* Zr₆Cd₂O in Fm-3m: r2SCAN cell volume per atom 20.0 Å3/atom
* NaAgO in Cmme: HSE06 calculated direct gap Eg^dir 2.30 eV